DFT results

güggenite (Cu2MgO3) by revPBE+D3(BJ) (remark: doubtful: it includes the strain energy of another functional's geometry) => formation energy -1.17 eV/atom
BiSbSe3 in No. 160, 2D sheet, 1 layer thick by PET-OMat-S+D3(BJ) (machine-learned potential) => formation energy -0.27 eV/atom
Y4Ni3PtSb4 in P-43m by SevenNet-l3i5 (machine-learned potential) => formation energy -1.00 eV/atom
Li2PdO2 in Immm by DFT-PBE => formation energy -1.39 eV/atom
ScInN2 in C2/m by DFT (LDA) => formation energy -1.12 eV/atom
AgLi in No. 141 by PET-OMat-S (machine-learned potential) => formation energy -0.23 eV/atom
Sn3ZrO8 in No. 121 by PBE+D3(BJ) => formation energy -2.06 eV/atom
Ni3PtPd2Ge2Si in No. 6 by DFT-PBE => formation energy -0.42 eV/atom
PbSnPd4Ge2 in No. 9 by DFT (LDA) => formation energy -0.46 eV/atom
ThSe2S in No. 6 by rVV10 => formation energy -1.45 eV/atom
ZnMg5Si2O10 in No. 12 by SevenNet-l3i5 (machine-learned potential) => formation energy -2.58 eV/atom
SnGeSb2Te5 in No. 8 by PET-MAD-S 1.6 (machine-learned potential) => formation energy -0.11 eV/atom
SnPbSeTe in I-4m2 by MS2 (remark: doubtful: it includes the strain energy of another functional's geometry) => formation energy -0.35 eV/atom
TiZrBa2O6 in No. 225 by DFT (LDA) (remark: doubtful: it includes the strain energy of another functional's geometry) => formation energy -3.59 eV/atom
NaBiS2 (sodium bismuth disulfide) in No. 43 by DFT (r2SCAN) (remark: doubtful: it includes the strain energy of another functional's geometry) => formation energy -0.87 eV/atom
SnCuO2 in No. 99 by DFT (LDA) (remark: doubtful: it includes the strain energy of another functional's geometry) => formation energy -1.08 eV/atom